Within PET-OMat-S (machine-learned potential), rhombohedral La2RuTiO6 [R-3] is found to have a lowest ω_opt(Γ) (< 0 if imaginary) of 73.06 1/cm.

Within GGA-PBE, tetragonal Ga3P2Bi [I-4m2] is found to have a lowest ω_opt(Γ) (< 0 if imaginary) of 42.41 1/cm.

Ba2YBiO6 [Fm-3m] (on the lattice of Ba2YNbO6) was studied in GGA-PBEsol, where its lowest ω_opt(Γ) (< 0 if imaginary) equals -134.3 1/cm.

Ti2InC MAX phase was studied in GGA-PBEsol, where its lowest ω_opt(Γ) (< 0 if imaginary) equals 67.45 1/cm.

Within SevenNet-l3i5 (machine-learned potential), orthorhombic K2Sr8Si3S5 [Fmm2] is found to have a lowest ω_opt(Γ) (< 0 if imaginary) of 26.64 1/cm.

tetragonal SrTiO3 [P4mm] was studied in MACE-MPA-0+D3(BJ) (machine-learned potential), where its lowest ω_opt(Γ) (< 0 if imaginary) equals -43.27 1/cm.

In2HfWO7 [Cm] was studied in PET-OMat-S (machine-learned potential), where its lowest ω_opt(Γ) (< 0 if imaginary) equals 61.39 1/cm.

hexagonal ordered NiS0.5Se0.5 [P-6m2] was studied in GGA-PBE, where its lowest ω_opt(Γ) (< 0 if imaginary) equals 97.70 1/cm.

A sheet of WMoSe4 (+1.6% uniaxial strain along a shortest lattice vector) was studied in Stillinger-Weber (force field), where its lowest ω_opt(Γ) (< 0 if imaginary) equals 121.9 1/cm.

orthorhombic K3TaNb2O9 [Amm2] was studied in MACE-MPA-0 (machine-learned potential), where its lowest ω_opt(Γ) (< 0 if imaginary) equals -81.11 1/cm.

SrHg2As2 [P-3m1] was studied in PET-OMAD-S (machine-learned potential), where its lowest ω_opt(Γ) (< 0 if imaginary) equals 40.63 1/cm.

Within GGA-PBEsol, wurtzite MgO [P63mc] (+3% isotropic strain within the (11-20) plane) is found to have a lowest ω_opt(Γ) (< 0 if imaginary) of 172.5 1/cm and an average high-frequency dielectric constant of 3.041. Experimentally, unstrained MgO (Fm-3m) has an electronic permittivity of 2.95 (square of refractive index).

β-InSe was studied in PBE+D3(BJ), where its lowest ω_opt(Γ) (< 0 if imaginary) equals 17.96 1/cm.

Within MACE-MPA-0 (machine-learned potential), Hf2ZrNbO8 [R3m] is found to have a lowest ω_opt(Γ) (< 0 if imaginary) of 81.88 1/cm.

CuAu-ordered Al0.5Ga0.5N (under biaxial strain of +2% in the (001) plane, other dimensions fixed) was studied in PET-MAD-S 1.6+D3(BJ) (machine-learned potential), where its lowest ω_opt(Γ) (< 0 if imaginary) equals 264.3 1/cm.

Ba2TiSnO6 [Fm-3m] was studied in GGA-PBE, where its lowest ω_opt(Γ) (< 0 if imaginary) equals 115.3 1/cm, its average high-frequency dielectric constant equals 5.334, its static refractive index n(0) averaged over directions equals 2.310 and its optical anisotropy Δn (n_e − n_o) equals 0.000.